According to r2SCAN meta-GGA, FrZn3F9 (space group P6/mmm) has a reflectance at 450 nm of 16 %, a reflectance at 550 nm of 35 %, a reflectance at 633 nm of 41 % and a reflectance at 650 nm of 40 %.
At the r2SCAN meta-GGA level, CoP2 (space group Pnnm) shows a reflectance at 450 nm of 46 %, a reflectance at 550 nm of 42 %, a reflectance at 633 nm of 43 % and a reflectance at 650 nm of 42 %.
According to r2SCAN meta-GGA, Al2Hf2Pd (space group P4/mbm, No. 127) has a reflectance at 450 nm of 52 %, a reflectance at 550 nm of 51 %, a reflectance at 633 nm of 52 % and a reflectance at 650 nm of 53 %.
According to r2SCAN+rVV10, BaLa3Se4 (space group Cmmm, No. 65) has a reflectance at 450 nm of 6 %, a reflectance at 550 nm of 21 %, a reflectance at 633 nm of 23 % and a reflectance at 650 nm of 23 %.
According to r2SCAN+U, Ba2Cr3O8Y (space group P4/mmm, No. 123) has a reflectance at 450 nm of 18 %, a reflectance at 550 nm of 19 %, a reflectance at 633 nm of 16 % and a reflectance at 650 nm of 16 %.
According to r2SCAN meta-GGA, L21 AlCo2V has a reflectance at 450 nm of 66 %, a reflectance at 550 nm of 67 %, a reflectance at 633 nm of 60 % and a reflectance at 650 nm of 58 %.
At the r2SCAN meta-GGA level, Pd9PtSb2 (space group P4/mmm, No. 123) shows a reflectance at 450 nm of 62 %, a reflectance at 550 nm of 65 %, a reflectance at 633 nm of 63 % and a reflectance at 650 nm of 64 %.
According to r2SCAN meta-GGA, La2AuGa4Al3 (space group P-4m2) has a reflectance at 450 nm of 60 %, a reflectance at 550 nm of 63 %, a reflectance at 633 nm of 62 % and a reflectance at 650 nm of 62 %.
According to r2SCAN meta-GGA, C15Dy12Re5 (space group P-62m, No. 189) has a reflectance at 450 nm of 42 %, a reflectance at 550 nm of 42 %, a reflectance at 633 nm of 42 % and a reflectance at 650 nm of 41 %.
At the r2SCAN meta-GGA level, SiY2Zn3 (space group Pmc21, No. 26) shows a reflectance at 450 nm of 44 %, a reflectance at 550 nm of 54 %, a reflectance at 633 nm of 54 % and a reflectance at 650 nm of 53 %.
According to r2SCAN meta-GGA, As3Ba2PPd4 (space group P-4m2, No. 115) has a reflectance at 450 nm of 22 %, a reflectance at 550 nm of 46 %, a reflectance at 633 nm of 57 % and a reflectance at 650 nm of 59 %.
At the r2SCAN meta-GGA level, Mg3Pt2Zr2 (space group R-3m, No. 166) shows a reflectance at 450 nm of 49 %, a reflectance at 550 nm of 50 %, a reflectance at 633 nm of 47 % and a reflectance at 650 nm of 47 %.
According to r2SCAN meta-GGA, Ag2Cu4La3 (space group C2/m, No. 12) has a reflectance at 450 nm of 44 %, a reflectance at 550 nm of 55 %, a reflectance at 633 nm of 73 % and a reflectance at 650 nm of 76 %.
According to r2SCAN meta-GGA, Al3AuSr2 (space group Fmmm, No. 69) has a reflectance at 450 nm of 27 %, a reflectance at 550 nm of 52 %, a reflectance at 633 nm of 70 % and a reflectance at 650 nm of 72 %.
According to r2SCAN meta-GGA, GePd5Zr (space group P4/mmm, No. 123) has a reflectance at 450 nm of 58 %, a reflectance at 550 nm of 62 %, a reflectance at 633 nm of 58 % and a reflectance at 650 nm of 58 %.
According to r2SCAN meta-GGA, Al2Co3Ir2Ti (space group P-4m2, No. 115) has a reflectance at 450 nm of 52 %, a reflectance at 550 nm of 53 %, a reflectance at 633 nm of 56 % and a reflectance at 650 nm of 55 %.